Crystal & Symmetry & Case & Theory & Remark & Bond length B-N (the shortest at the defect) [Å] \\
\hline
wurtzite GaN & P63mc & B on Ga's site next to a vacancy of Ga, charge -3, C1 symmetry & RPBE at r2SCAN's lattice & the defect has a further local mode, which wasn't calculated; further local modes may be missing & 1.520 \\